Computed values

According to r2SCAN meta-GGA, ferroelectric Pca21-phase HfO$_{2}$ with uncompensated V_O (1.56% of O sites) ((111) film at 0% biaxial strain, Hf32O63 cell, uniform polarization reversal with oxygen crossing the cation planes, through Pbcm) (remark: not checked against measurements) has an energy barrier for polarization reversal of 177.6 meV per formula unit, an energy of the switched state relative to the initial state, with the dopant sites unchanged of 0.0 meV per formula unit and a half the switched polarization along c of 68.8 μC cm⁻².
At the r2SCAN meta-GGA level, vacancy-compensated Ba-doped Pca2₁ HfO$_{2}$, Ba on 3.12% of cation sites and vacancies on 1.56% of O sites (Hf$_{31}$BaO$_{63}$ SQS (one configuration), (111) film strained biaxially by -3%, collective polarization reversal, anions crossing the cation planes, Pbcm-mediated) (remark: not checked against measurements) shows an energy barrier for polarization reversal of 136.0 meV per formula unit, an energy of the switched state relative to the initial state, with the dopant sites unchanged of -8.8 meV per formula unit and a half the switched polarization along c of 63.4 μC cm⁻².
At the HSE06 on r²SCAN+rVV10 geometries level, ZrO$_{2}$ (Pca2₁) doped with Ge at 6.25% of the cation sublattice (Zr$_{30}$Ge$_{2}$O$_{64}$ SQS (one configuration), (001) film strained biaxially by -1%, collective polarization reversal, anions crossing the cation planes, Pbcm-mediated) (remark: not checked against measurements) shows an energy barrier for polarization reversal of 175.3 meV per formula unit.
At the r2SCAN meta-GGA level, vacancy-compensated Ni-doped Pca2₁ ZrO$_{2}$, Ni on 3.12% of cation sites and vacancies on 1.56% of O sites (mechanically free, single SQS configuration Zr$_{31}$NiO$_{63}$, uniform polarization flip, spacer layers turn polar and polar layers turn into spacers) (remark: not checked against measurements) shows an energy barrier for polarization reversal of 45.4 meV per formula unit, an energy of the switched state relative to the initial state, with the dopant sites unchanged of 22.1 meV per formula unit and a half the switched polarization along c of 47.2 μC cm⁻².
At the DFT (PBEsol) level, Sc,Ta-codoped polar orthorhombic HfO$_{2}$ (Pca2₁) with 6.25% Sc and 6.25% Ta on the cation sites (zero stress, single Hf$_{28}$Sc$_{2}$Ta$_{2}$O$_{64}$ SQS, lowest-energy unconstrained switching path found, 32 f.u. reversed) (remark: not checked against measurements) shows an energy barrier for polarization reversal of 55.6 meV per formula unit.
At the DFT-LDA level, GaN (wurtzite), La content 8.33% of cation sites ((0001) thin film, in-plane biaxial strain +1%, one Ga$_{44}$La$_{4}$N$_{48}$ quasirandom supercell, homogeneous ferroelectric switching along the path through the planar h-BN-like configuration) (remark: not checked against measurements) shows an energy barrier for polarization reversal of 467.6 meV per formula unit, an energy of the switched state relative to the initial state, with the dopant sites unchanged of 1.3 meV per formula unit and a half the switched polarization along c of 124.4 μC cm⁻².
According to r²SCAN+rVV10, vacancy-compensated Sr-doped Pca2₁ ZrO$_{2}$, Sr on 3.12% of cation sites and vacancies on 1.56% of O sites ((001) film, +2% biaxial strain, one Zr$_{31}$SrO$_{63}$ SQS, lowest-barrier unconstrained switching path found, 32 f.u.) (remark: not checked against measurements; the path passes a structure below both polar states; its saddle is one of uniform reversal) has an energy barrier for polarization reversal of 19.6 meV per formula unit.
According to r²SCAN+rVV10, GaN (wurtzite), Mg content 25% and Ti content 25% of cation sites (unstressed, one Ga$_{24}$Mg$_{12}$Ti$_{12}$N$_{48}$ SQS, uniform polarity inversion across the flat-layer hexagonal state) (remark: not checked against measurements) has an energy barrier for polarization reversal of 143.8 meV per formula unit, an energy of the switched state relative to the initial state, with the dopant sites unchanged of 16.2 meV per formula unit and a half the switched polarization along c of 119.5 μC cm⁻².
At the HSE06 on r²SCAN+rVV10 geometries level, Hf$_{0.5}$Zr$_{0.5}$O$_{2}$ (Pca2₁) doped with Te at 3.12% of the cation sublattice (stress-free, one Zr$_{16}$Hf$_{15}$TeO$_{64}$ SQS, homogeneous ferroelectric reversal along the tetragonal-mediated path) (remark: not checked against measurements) shows an energy barrier for polarization reversal of 65.4 meV per formula unit.
According to HSE06 on r²SCAN+rVV10 geometries, wurtzite GaN with Sc on 41.7% of the cation sites ((0001) film at +2% biaxial strain, one quasi-random Ga28Sc20N48 cell, lowest unconstrained path found for polarization reversal in 48 formula units) (remark: not checked against measurements) has an energy barrier for polarization reversal of 58.1 meV per formula unit.
According to r2SCAN meta-GGA, wurtzite Ga0.75Sc0.25N with In on 12.5% of the cation sites (stress-free, one quasi-random Ga30Sc12In6N48 cell, lowest unconstrained path found for polarization reversal in 48 formula units) (remark: not checked against measurements) has an energy barrier for polarization reversal of 87.2 meV per formula unit.
According to DFT-LDA, wurtzite AlN with Zn on 6.25% of the cation sites and compensating vacancies on 2.08% of the N sites (unstressed, one Al$_{45}$Zn$_{3}$N$_{47}$ SQS, uniform polarity inversion across the flat-layer hexagonal state) (remark: not checked against measurements) has an energy barrier for polarization reversal of 165.9 meV per formula unit and an energy of the switched state relative to the initial state, with the dopant sites unchanged of 2.4 meV per formula unit.
At the r2SCAN meta-GGA level, wurtzite AlN with Sc on 12.5% of the cation sites (stress-free, one quasi-random Al42Sc6N48 cell, lowest unconstrained path found for polarization reversal in 48 formula units) (remark: not checked against measurements) shows an energy barrier for polarization reversal of 76.4 meV per formula unit.
According to r2SCAN meta-GGA, Al$_{0.67}$Sc$_{0.33}$N (wurtzite), Ga content 8.33% of cation sites ((0001) film, 0% biaxial strain, one Al$_{28}$Sc$_{16}$Ga$_{4}$N$_{48}$ SQS, lowest-barrier unconstrained switching path found, 48 f.u.) (remark: not checked against measurements) has an energy barrier for polarization reversal of 64.9 meV per formula unit.
According to DFT-LDA, ZrO$_{2}$ (Pca2₁) doped with Ti at 6.25% of the cation sublattice ((111) film, +1% biaxial strain, one Zr$_{30}$Ti$_{2}$O$_{64}$ SQS, lowest-barrier unconstrained switching path found, 32 f.u.) (remark: not checked against measurements) has an energy barrier for polarization reversal of 26.4 meV per formula unit.
According to r2SCAN meta-GGA, Y,Ti-codoped polar orthorhombic (Pca2_1) Hf$_{0.5}$Zr$_{0.5}$O$_{2}$ with Y on 12.5% and Ti on 6.25% of the cation sites and compensating vacancies on 3.12% of the O sites (stress-free, one Hf$_{13}$Zr$_{13}$Y$_{4}$Ti$_{2}$O$_{62}$ SQS, homogeneous ferroelectric reversal, oxygen shifting across the cation planes via the Pbcm phase) (remark: not checked against measurements) has an energy barrier for polarization reversal of 146.7 meV per formula unit, an energy of the switched state relative to the initial state, with the dopant sites unchanged of 36.6 meV per formula unit and a half the switched polarization along c of 70.9 μC cm⁻².